crystal, symmetry, case, functional, remark, result
"HBr at the mono-Cl-terminated Si(111) surface, one Cl per topmost Si", -, "adsorbed without dissociation, 0.87/nm²", HSE06-D3//r2SCAN+rVV10, not checked against measurements, adsorption energy (negative if bound) -0.18 eV
isolated system of one neutral germanium atom and one neutral platinum atom, -, "lowest electronic state found, relative to the separated-atom limit", scalar-relativistic MP2, not checked against measurements, interaction energy (0.9 Å apart) 313.5 eV
the aqueous cleavage of the Si-O bond of Si(OH)2(O⁻)-OSiH3 (a cluster model of SiO2 in an alkali) by HF with H3O⁺, -, "3 further explicit waters, etchant at 1 mol/L, its parts already together, associative path", r2SCAN-D4/SMD//B3LYP-D4, this method missed its lab check, "Gibbs energy of the reactant complex relative to the separated reactants (25 °C) -79.8 kJ/mol; Gibbs energy of the first transition state relative to the separated reactants (Si-F forms, 25 °C) -43.9 kJ/mol; Gibbs energy of the first intermediate relative to the separated reactants (adduct, 25 °C) -61.7 kJ/mol; Gibbs energy of the second transition state relative to the separated reactants (H transfer, 25 °C) -57.3 kJ/mol; Gibbs energy of the second intermediate relative to the separated reactants (adduct, 25 °C) -55.7 kJ/mol; Gibbs energy of the product complex relative to the separated reactants (25 °C) -89.0 kJ/mol"
a-Ga₂O₃, -, "Ga atom (neighbours O at 1.87, 1.89, 1.94, 1.98 and 2.17 Å; nearest metal Ga at 2.83 Å; 1.9 Å from the defect) at an O vacancy (charge +1; the missing O was bonded to 3 Ga; nearest metals Ga at 1.8 Å, Ga at 1.9 Å, Ga at 2.2 Å, Ga at 3.4 Å and Ga at 3.5 Å)", LAK on r2SCAN geometries, not checked against measurements; a learned potential made the glass; the isotropic part lacks core polarization; this form is never the stable one in HSE06, isotropic ⁶⁹Ga hyperfine coupling 156 MHz; principal ⁶⁹Ga hyperfine value (smallest in size) 141 MHz; principal ⁶⁹Ga hyperfine value (middle in size) 142 MHz; principal ⁶⁹Ga hyperfine value (largest in size) 186 MHz
gaseous BF2(OH), -, name: difluoro(hydroxy)borane, B2GP-PLYP-D3(BJ)//ωB97X-D3(BJ), not checked against measurements, vertical ionization energy 13.96 eV; adiabatic ionization energy 12.92 eV
gas-phase dissociation NiCp → Ni + Cp, -, -, PBE0-D3(BJ)//ωB97X-D3(BJ), not checked against measurements, bond dissociation energy at 0 K 2.69 eV
wurtzite Al₀.₇₅Sc₀.₂₅N containing 8.33 at.% gallium relative to total cations, -, "fully relaxed, single Al₃₂Sc₁₂Ga₄N₄₈ SQS", DFT-LDA, the same calculation in r2SCAN+rVV10 missed its lab check, optical permittivity perpendicular to c 5.24; optical permittivity along c 5.49
Ge4Se3S, P-1, "interstitial C, an ordered alloy, with the pure elements as reservoirs", rev-vdW-DF2 with HSE06 band edges, a lower state may be missing; not checked against measurements, formation energy with Fermi level in mid gap 2.87 eV; most stable charge with Fermi level in mid gap -2 e
rearranged hydroxylated (OH-terminated) hexagonal La₂O₃(0001) surface at an adsorbed HCl coverage of 3.3 nm⁻², -, 1.20 nm² supercell, r2SCAN+rVV10, "a rebuilt layer, which a real surface needn't reach", number of broken back bonds in the cell 12
gas-phase reaction GaBr3(NCMe) → GaBr3 + MeCN, -, NCMe: acetonitrile, PBE0-D3(BJ), -, Ga-N distance to the leaving ligand in the reactant 2.071 Å; total Wiberg-Mayer bond order to the leaving ligand 0.42; relaxed force constant of the bond that breaks 86 N/m; Bader charge on the leaving ligand in the reactant 0.10 e; electronic dissociation energy to unrelaxed fragments 105 kJ/mol
Ga1 In1 O4 Zn1, "P2/m, monoclinic", "antimony-for-gallium substitution, Ga and Zn ordered in rows, charge +1, spin 1/2, about Cs symmetry, nucleus: Ga with 4 O at 1.87 to 1.91 Å, 3.28 Å from the atom with the most spin", HSE06 hybrid DFT, this charge is never the stable one, quadrupole coupling eQVzz/h of ⁶⁹Ga -11.5 MHz; field-gradient asymmetry η 0.35; net spin on the atom (in its Voronoi cell) 0.004 electrons; net s spin on the atom (in its PAW sphere) 0.002 electrons; net p spin on the atom (in its PAW sphere) 0.001 electrons; net d spin on the atom (in its PAW sphere) 0.001 electrons
Si at the Σ7 (0001) twist grain boundary in hcp Ru, -, "substituting for Ru, 2.26 solute atoms per nm²", PBEsol + Landauer transport, the same calculation in r2SCAN missed its lab check on pure metals' clean boundaries; the solute changed the boundary's structure; may not be converged, specific resistance added to the clean boundary's 0.031 fΩ m²; specific resistance 0.656 fΩ m²; mean electron reflection probability 52.4 %; Landauer conductance per area 0.7981 ×10¹⁵ S/m²
heavily doped InP (F-43m) with 1.56% substitution of In by Mg ([Mg] = 3.1×10²⁰ cm⁻³), -, "neutral dopants in a periodic supercell, lattice constants fixed at the undoped r2SCAN+rVV10 values, without SOC", LAK on r2SCAN geometries, not checked against measurements, calculated band gap of the undoped host 1.599 eV
oxygen vacancy in TiN(001)/amorphous HfO₂/TiN(001) capacitor stack with 5.2 nm⁻² of additional oxygen, -, "amorphous HfO₂ region, 4.2 Å away from the last atomic plane of the electrode at interface 2, bonded to 4×Hf, 8.6×10¹³ cm⁻²", LAK, one site in one model; the defect moves or rebonds away from this site; includes another atom's leaving its site; HSE06 and r2SCAN ended in different structures, number of Bader electrons that the electrode gains from the defect 0.66
heavily tungsten-doped β-Ga₂O₃ (C2/m) with dopants occupying 4.17% of the gallium sites (1.6×10²¹ atoms/cm³), -, "ordered neutral dopants, site CN = 6 (O neighbors), undoped-host lattice (r2SCAN), site sym. m, w/o SOC", r2SCAN meta-GGA, "not checked against measurements; dopant states pin the Fermi level, so the carrier count is an estimate", Fermi level above the conduction band edge 0.402 eV
"vacancy-compensated Si-doped Al₀.₇₅Sc₀.₂₅N in the layered hexagonal phase, kept flat, with 12.5% Si and 4.17% vacancies per cation site", -, "fully relaxed, single Al₂₈Sc₁₂Si₆N₄₈ SQS", DFT (PBEsol), not checked against measurements, energy relative to the wurtzite phase 124.0 meV per formula unit